compound  space group  system  measured  functional  calculated band gap [eV]
cubic potassium tantalate  -  strained +2.4% in shear between [001] and [110]  KTaO3 (Pm-3m): band gap = 3.5 eV (n-type)  SCAN  2.50
rhombohedral ScInS2  R-3m  under biaxial strain of -0.5% in the (0001) plane  -  HSE06  0.81
tetragonal HfTiN2O  I4mm  under biaxial strain of +1.6% in the (110) plane  -  HSE06  2.09
cubic TaNbMoNi  F-43m  with the lattice vectors of TaNbMoRh  -  HSE06  0.00
triclinic Hf3TiSe8  P1  -  -  B1WC  1.09
TaNbGe  I4mm  on the lattice of TaNbSn  -  AM05  0.00
Ba2CN2Cl2  C2/m  -  -  rSCAN  4.29
cubic Pb2AlTaO6  Fm-3m  at 4.5 gigapascals  -  HSE06  3.76